Calculated properties

Co2MgAl (I4/mmm) | MS0 | average DOS within approximately ±0.4 eV of the Fermi level: 0.415 states/eV per atom
Pd14CuBi (Amm2), neutral Cu-on-Pd antisite (site 1 of 7), 32-atom cell | r²SCAN | average DOS within approximately ±0.4 eV of the Fermi level: 1.229 states/eV per atom
Ni2YbSi2 (I4/mmm, tetragonal) | r²SCAN (remark: doubtful: the average over energy may be far from the value at the Fermi level itself, and can even change the other way) | average DOS within approximately ±0.4 eV of the Fermi level: 2.418 states/eV per atom
Ni5Ir3Si8 (Cm, monoclinic) | HSE12 | average DOS within approximately ±0.4 eV of the Fermi level: 0.121 states/eV per atom
Ti4CN3 (Cmmm, orthorhombic), nitrogen-site fluorine (site 1 of 2), dopant: F, 8.33% | PBEsol | average DOS within approximately ±0.4 eV of the Fermi level: 0.377 states/eV per atom
Nb2WMo (P4/mmm) | r²SCAN | average DOS within approximately ±0.4 eV of the Fermi level: 0.655 states/eV per atom
TiCuGe (P63mc, hexagonal), neutral copper-site vacancy, simulation box of 36 atoms | SOGGA | average DOS within approximately ±0.4 eV of the Fermi level: 0.519 states/eV per atom
orthorhombic Cu2GeSe3 (Imm2) | vdW-DF3-opt2 | average DOS within approximately ±0.4 eV of the Fermi level: 0.207 states/eV per atom
Al2Ta3W3 (Pmm2, orthorhombic) | r2SCAN+SOC | average DOS within approximately ±0.4 eV of the Fermi level: 0.789 states/eV per atom
Ta2MoS5Se, neutral Ta vacancy in a sheet, 36-atom cell | HSE06 (remark: doubtful: the average over energy may be far from the value at the Fermi level itself, and can even change the other way) | average DOS within approximately ±0.4 eV of the Fermi level: 0.172 states/eV per atom
Au5Ag2 (P-1), neutral Au vacancy (next to 3 Ag and 9 Au), 28-atom cell | PBEsol | average DOS within approximately ±0.4 eV of the Fermi level: 0.281 states/eV per atom
Cs2IrClBr5 (I4mm), Sb substituting for Ir, 1 in 4 | PBEsol | average DOS within approximately ±0.4 eV of the Fermi level: 0.597 states/eV per atom | spin polarisation near the Fermi level: -19.94 % | total spin moment per cell: 2.153 Bohr magnetons | max. atomic spin moment ms: 0.420 Bohr magnetons
Ca2Ag7Al3 (P2/m), neutral Ca-on-Ag antisite (site 2 of 5), 24-atom cell | r²SCAN | average DOS within approximately ±0.4 eV of the Fermi level: 0.370 states/eV per atom
NbMoB2 (Amm2), V substituting for Nb, 1 in 7 | PBEsol | average DOS within approximately ±0.4 eV of the Fermi level: 0.387 states/eV per atom
Ag4YMg6 (P-6m2, hexagonal), neutral magnesium-site vacancy (13-fold site), simulation box of 33 atoms | LDA | average DOS within approximately ±0.4 eV of the Fermi level: 0.422 states/eV per atom
Ga2ScLa (P4/mmm, tetragonal) | optPBE-vdW | average DOS within approximately ±0.4 eV of the Fermi level: 0.673 states/eV per atom